HSE06 gives Pb₇SCl₁₂ (R3̄, No. 148) a theoretical E_g^dir of 3.42 eV and a theoretical SOC-corrected band gap of 2.92 eV.